Computed values

[DFT (PBEsol)] Ge3Si3N8 (P-6), under biaxial strain of +1.5% in the (0001) plane: lattice parameter a = 7.951 Å, c lattice constant = 2.976 Å, mass density = 4.221 g/cm^3, avg. NN distance r_NN = 1.778 Å, minimum first-shell distance around Ge = 1.830 Å, longest center-to-vertex distance in the Ge coordination polyhedron = 1.874 Å
[DFT (PBE)] Ge5Sn3 (P3m1), -2.4% uniaxial strain along [0001]: lattice parameter a = 4.328 Å, c lattice constant = 13.78 Å, mass density = 5.344 g/cm^3, avg. NN distance r_NN = 2.562 Å, minimum first-shell distance around Sn = 2.639 Å, longest center-to-vertex distance in the Sn coordination polyhedron = 2.837 Å